First-principles data

Q: What does DFT-PBEsol give for Pt on Co's site near Co on Si's site in cubic cobalt disilicide (Fm-3m) (remark: not checked against measurements)?
A: The formation energy relative to that of Pt on Si's site is 0.36 eV.